{"formula": "Si vacancy (V_Si) near the SiO₂/4H-SiC(11̄00) interface", "case": "distance to interface 1: 2.8 Å, within 4H-SiC, site coordination: 4 C", "xc": "HISS", "remark": "one site in one model; the defect moves or rebonds away from this site; the same calculation in HSE06 missed its lab check", "(+2/+1) charge transition level above the VBM of 4H-SiC [eV]": 1.32, "(+1/-1) charge transition level above the VBM of 4H-SiC [eV]": 2.12}